## Co2 Sn4 Zn1 (10$\bar{1}$1) (R$\bar{3}$m, no. 166), t$_{film}$ = 10.8 Å
BLYP results
remark: doubtful: it includes the strain energy of another functional's geometry
surface energy per unit area: 0.50 J m⁻²

## Hf1 Pt7 (100) (I4/mmm, no. 139), t$_{film}$ = 9.9 Å
PET-OMat-S (machine-learned potential) results
surface energy per unit area: 2.00 J m⁻²

## full-Heusler YPd$_{2}$Sn (110), t$_{film}$ = 4.7 Å
WC results
surface energy per unit area: 1.20 J m⁻²

## Ag1 In2 Ni2 (0001) (P$\bar{3}$m1, no. 164), t$_{film}$ = 10.4 Å
DFT (PBEsol) results
surface energy per unit area: 1.16 J m⁻²

## Ca2Pd6Sb (C2/m), (100) surface, 9.5 Å film
PET-MAD-S 1.6 (machine-learned potential) results
surface energy per unit area: 1.19 J m⁻²

## Ir1 Nb8 (100) (I4/mmm, no. 139), t$_{film}$ = 4.8 Å
vdW-DF2 results
remark: doubtful: it includes the strain energy of another functional's geometry
surface energy per unit area: 2.45 J m⁻²

## Ni1 Te1 (100) (I4/m, no. 87), t$_{film}$ = 9.0 Å
r2SCAN meta-GGA results
surface energy per unit area: 0.63 J m⁻²

## Ti2Se3 (R-3c), (10-11) surface, 5.2 Å film
DFT-LDA results
remark: doubtful: it includes the strain energy of another functional's geometry
surface energy per unit area: 0.68 J m⁻²